DFT results

Within DFT (PBEsol), ordered Hf$_{0.5}$Ti$_{0.5}$Si in Pmm2 is found to have a mean atomic volume of 16.1 Å³/atom.
ordered Mg$_{0.5}$Zn$_{0.5}$O in Amm2 was studied in rigid-ion Morse (force field), where its mean atomic volume equals 9.3 Å³/atom.
AlAs$_2$Sc in P3m1 (at 4 GPa) was studied in DFT (r2SCAN), where its mean atomic volume equals 24.3 Å³/atom.
C$_4$NbTi$_3$ in R$\bar{3}$m (+2% biaxial strain in the (0001) plane) was studied in MACE-MPA-0 (machine-learned potential), where its mean atomic volume equals 10.8 Å³/atom.
Within DFT (PBEsol), In2Ga2PSbAs2 in C2 (at 4 GPa) is found to have a mean atomic volume of 24.6 Å³/atom.
Within DFT (PBEsol), Ti2CSi in R-3m (-0.8% biaxial strain in the (0001) plane) is found to have a mean atomic volume of 12.6 Å³/atom.
Within rev-vdW-DF2, NbS$_8$W$_3$ in Cm (-2% uniaxial strain along [010]) is found to have a mean atomic volume of 17.8 Å³/atom.
ReCl6 in R-3 was studied in DFT-LDA (remark: doubtful), where its mean atomic volume equals 21.3 Å³/atom.